DFT results

When a neutral native hafnium interstitial (Hf_i) in ordered Hf0.25Zr0.75O2 (I-42m) (24-atom cell) is calculated with PBEsol, the median energy of the optical transitions is 1.933 eV.
We ran N12-SX on the neutral arsenic vacancy (V_As) (site 3 of 4) in As2 Be1 (P21/c) (48-atom cell) and found that its theoretical widest gap near the Fermi level is 0.700 eV, its theoretical gap between filled and empty levels is 0.700 eV, its net spin moment of the cell is 1 μB and its largest spin moment on one atom is 0.290 μB.
When a substitutional tellurium impurity at the selenium site (Te_Se) in Au1 Co2 Se4 (I41/amd) (1 in 16) is calculated with PBEsol, the substitution energy is 0.30 eV.
We ran PBEsol on Pt1 Si2 Ti2 (P4/mbm) and found that its volume is 14.5 Å³ per atom.
When the (0001) surface of Mg3V2O8 (R-3m) (4.6 Å film) is calculated with r2SCAN, the ionization potential is 4.07 eV.
When a substitutional aluminum impurity at the magnesium site (Al_Mg) in Cu2 Mg1 O3 (Pmmn) (1 in 8) is calculated with r2SCAN, the lattice constant a is 4.030 Å, the lattice constant b is 9.362 Å, the lattice constant c is 3.143 Å, the mean distance from the doped site to its 6 nearest neighbours is 1.947 Å and the change in volume per atom is -0.804 %.
We ran MS0 on the (100) surface of Ag2 K1 P1 Se4 (I-42m) (13.7 Å film) and found that its ionization potential is 4.72 eV.
When a substitutional oxygen impurity at the nitrogen site (O_N) in Co8 N1 (Fm-3m) (1 in 4) is calculated with r2SCAN, the lattice constant a is 7.194 Å, the mean distance from the doped site to its 6 nearest neighbours is 1.936 Å and the change in volume per atom is 0.903 %.